* Lu2Ge2O7 (lutetium pyrogermanate) (space group C2/m), neutral missing O atom (site 2 of 3), 33-atom cell, μ_i = μ_i(pure element): r2SCAN+rVV10 formation energy 4.57 eV
* Sc8P3Te3S (space group R-3m), neutral S interstitial, supercell of 30 atoms: HISS density of states within about 0.4 eV of the Fermi level 0.350 states/eV per atom
* ordered Zn0.5Cd0.5GeO3 (space group R3): SevenNet-l3i5+D3(BJ) (machine-learned potential) formation energy -1.47 eV per atom
* TaMo2CN2 (space group P-6m2), (11-20) facet, slab thickness = 8.7 Å: r2SCAN+SOC computed band gap 0.00 eV
* Hf3Cu4Si2 (space group P-62m): DFT (PBEsol) formation energy -0.54 eV per atom
* AgGaSTe (space group I212121), Se replacing Te, 1-in-8 replacement: DFT (r2SCAN) substitution energy -0.48 eV
* Ti6Ru7Al16 (space group Fm-3m), neutral missing Al atom (13-fold site), 29-atom cell, μ_i = μ_i(pure element): TM (remark: doubtful: it includes the strain energy of another functional's geometry) formation energy 3.19 eV
* Au7Ag6 (space group R-3m), Pb substituting for Ag (16-fold site), 1 in 24: DFT (PBEsol) substitution energy -0.13 eV